1. InLiO [P4/mmm], at 10 GPa: PBEsol volume change -10.10 %
2. La<sub>2</sub>ScFeO<sub>6</sub> [R-3], at 5 gigapascals: r2SCAN (remark: doubtful: the run may have ended in a false, metastable or unconverged electronic or spin state) volume change -7.341 %
3. ZnSn<sub>3</sub>O<sub>4</sub> [P4mm], at 3 gigapascals: PBE+D3(BJ) volume change -7.825 %
4. MoW<sub>2</sub>N<sub>3</sub> [I4/mmm], at 2 gigapascals: r2SCAN volume change -0.553 %